First-principles data

[DFT (PBEsol)] HfAgPtZn (space group I4̄m2, #119), on the lattice of HfRhPtZn: DOS near E_F (about ±0.2 eV) = 0.515 states/eV per atom, average Fermi velocity = 3.889 10⁵ m/s, ħω_p (directional average) = 4.046 eV, ħω_p,ab = 4.339 eV, unscreened plasma frequency along c = 3.385 eV, product of resistivity and electron mean free path, averaged over directions = 13.88 10⁻¹⁶ Ω m²
[AM05] B₅N₂P₂Sb (space group R3m, #160) (remark: doubtful): DOS near E_F (about ±0.2 eV) = 0.139 states/eV per atom
[HSE06 hybrid DFT] PtAu (space group P6₃/mmc, #194): DOS near E_F (about ±0.2 eV) = 0.405 states/eV per atom, average Fermi velocity = 8.902 10⁵ m/s
[vdW-DF3-opt2] InLa₂ (space group I4/mmm, #139): DOS near E_F (about ±0.2 eV) = 1.322 states/eV per atom, average Fermi velocity = 3.354 10⁵ m/s